First-principles data

Calculations on YHBr2 (P63/mmc) with rVV10 (remark: without LO-TO splitting) yield a top zone-centre optical mode of 1090 1/cm. Calculations on Nb3W2Mo (P2/m) with PET-OMat-S (machine-learned potential) (remark: without LO-TO splitting) yield a top zone-centre optical mode of 232 1/cm.